Calculated properties

When NdCsS2 (P63/mmc) (at 600 kelvin) is calculated with r2SCAN+rVV10, the lattice contribution to the thermal conductivity is 1.6 W/(m·K), the isotopically pure κph is 1.6 W/(m·K), the lattice contribution to the thermal conductivity with 100 nm grains is 1.3 W/(m·K), the phonon thermal diffusivity is 1.2 mm²/s, the constant-volume heat capacity is 1.33 MJ/(m³ K) and the mode-heat-capacity-weighted average anharmonic linewidth as a percentage of frequency is 4.0.